DFT-PBE run on HfZrGeSi3 in C2 (remark: doubtful: it includes the strain energy of another functional's geometry) finished: formation energy referenced to the C2 phases of Hf2GeSi3 and Zr2GeSi3 = -0.076 meV per atom